Formula  System  Functional  Remark  Log10 of the net rate per site in s⁻¹, ignoring competing reactions (150 °C)  Log10 of the net rate per site in s⁻¹, ignoring competing reactions (250 °C)  Log10 of the net rate per site in s⁻¹, ignoring competing reactions (350 °C)
clean Ru(0001) surface  reaction Ru(tmm)(CO)3 → Ru(tmm)(CO)2* + CO* (Ru(tmm)(CO)3 = tricarbonyl(trimethylenemethane)ruthenium) at a full inhibitor layer of ethanol (bound by EtOH → C2H5O* + ½ H2; 5.7 per nm²), less one molecule per cell,, in-plane cell area 1.57 nm², pressure of the gas 10 Pa  transition-state theory on optB88-vdW//r²SCAN+rVV10  not checked against measurements; from a constrained structure, not a true saddle; the inhibitors move aside, over an unknown barrier; the rate leaves out the wait in a deeper state, so may be far too fast; the top may be a constrained point on the way into the layer; with estimated vibrations  -3.7  -3.3  -3.5